First-principles data

formula	space group	method	result
Cs2BeF4	Pnma, no. 62	r²SCAN	mean Bader basin volume (Cs) 33.6 Å³; mean Bader basin volume (Be) 1.3 Å³; mean Bader basin volume (F) 16.3 Å³
CaLa8Co4	C2/m, no. 12	r²SCAN	mean Bader basin volume (Ca) 46.1 Å³; mean Bader basin volume (La) 33.0 Å³; mean Bader basin volume (Co) 26.4 Å³
ZrTiI6	C2/m, no. 12	r2SCAN+U+rVV10	mean Bader basin volume (Zr) 14.2 Å³; mean Bader basin volume (Ti) 12.7 Å³; mean Bader basin volume (I) 46.3 Å³
La2PtS	R-3m, no. 166	r2SCAN+rVV10	mean Bader basin volume (La) 22.2 Å³; mean Bader basin volume (Pt) 33.0 Å³; mean Bader basin volume (S) 29.7 Å³
Sr2PdPt3Si4	P-4m2, no. 115	r²SCAN	mean Bader basin volume (Sr) 16.7 Å³; mean Bader basin volume (Pd) 19.7 Å³; mean Bader basin volume (Pt) 25.0 Å³; mean Bader basin volume (Si) 13.8 Å³
Sr2UO2N2	I4/mmm, no. 139	r²SCAN	mean Bader basin volume (Sr) 18.1 Å³; mean Bader basin volume (U) 14.2 Å³; mean Bader basin volume (O) 18.6 Å³; mean Bader basin volume (N) 14.2 Å³
YCuZn	C2/m	r²SCAN	mean Bader basin volume (Y) 16.2 Å³; mean Bader basin volume (Cu) 19.7 Å³; mean Bader basin volume (Zn) 19.7 Å³
C16H21NOTi	P-1, no. 2	r2SCAN+rVV10	mean Bader basin volume (N) 13.4 Å³; mean Bader basin volume (H) 6.7 Å³; mean Bader basin volume (Ti) 8.8 Å³; mean Bader basin volume (C) 10.6 Å³; mean Bader basin volume (O) 11.2 Å³
CaYIrGe2	C2/m, no. 12	r²SCAN	mean Bader basin volume (Ca) 14.2 Å³; mean Bader basin volume (Y) 15.8 Å³; mean Bader basin volume (Ir) 26.4 Å³; mean Bader basin volume (Ge) 24.7 Å³
La2ScPt3Ge4	P-4m2	r²SCAN	mean Bader basin volume (La) 21.7 Å³; mean Bader basin volume (Sc) 11.5 Å³; mean Bader basin volume (Pt) 24.6 Å³; mean Bader basin volume (Ge) 18.5 Å³
DyNiIn	P-62m, no. 189	r²SCAN	mean Bader basin volume (Dy) 17.1 Å³; mean Bader basin volume (Ni) 19.3 Å³; mean Bader basin volume (In) 22.9 Å³
V8Ga41	R-3, no. 148	r²SCAN	mean Bader basin volume (V) 11.0 Å³; mean Bader basin volume (Ga) 17.8 Å³